Compound  Symmetry  Theory  Plasma frequency ω_p [eV]  rms Fermi velocity ⟨v_F²⟩^(1/2) [×10⁵ m/s]  ρλ [×10⁻¹⁶ Ω m²]  Smallest intraband plasma frequency [eV]  max. plasma freq. [eV]  ρλ product along the best axis [×10⁻¹⁶ Ω m²]
Si2YZn4  Cmmm, No. 65  r2SCAN meta-GGA  4.94  7.92  17.2  4.32  5.68  12.6
CoSe2Te  P21/m, No. 11  r²SCAN+rVV10  2.45  3.26  28.2  1.47  3.63  13.6
CaNi9Si3  C2/m, No. 12  r2SCAN meta-GGA  3.08  2.81  15.8  2.69  3.35  14.1
As2PS3Y6  C2/m, No. 12  r2SCAN meta-GGA  4.50  7.56  19.2  4.22  4.87  16.8
Sr4YMg5  P4/mmm  r2SCAN meta-GGA  3.60  4.47  18.5  3.20  3.78  17.1
La4MgNi2  Cc, No. 9  r2SCAN meta-GGA  1.59  1.69  35.1  1.43  1.73  30.8
InMo6Te6  C2/m, No. 12  r²SCAN+rVV10  1.38  2.14  61.7  0.47  1.91  38.1
Sc3Se4  R-3m, No. 166  r²SCAN+rVV10  2.45  4.29  35.6  0.71  2.96  24.4
Ca3Ge2In3Pd  P-62m, No. 189  r2SCAN meta-GGA  3.26  6.14  30.5  3.19  3.42  25.0
AlMnPd6  P4/mmm, No. 123  r2SCAN meta-GGA  5.13  4.27  9.57  5.01  5.19  9.56
AgPdPt  P3m1, No. 156  r2SCAN meta-GGA  6.45  4.87  7.05  5.26  6.97  5.91
Rh3Si  Pnma, No. 62  r2SCAN meta-GGA  3.21  3.17  16.2  2.78  3.92  11.4